Computed values

## reaction MoH(EtCp)* → MoH* + (EtCp)* on Mo(110)
harmonic transition-state theory on r2SCAN+rVV10//rev-vdW-DF2 results
remark: the same calculation in rev-vdW-DF2 missed its lab check on barriers; an adsorbate's ring lies on the surface, and has nearly left its metal; the saddle has no imaginary mode on a rigid slab
log₁₀ of the forward rate constant kf (s⁻¹) at 200 °C: 7.4
log₁₀ of the forward rate constant kf (s⁻¹) at 300 °C: 8.4
log₁₀ of the forward rate constant kf (s⁻¹) at 400 °C: 9.1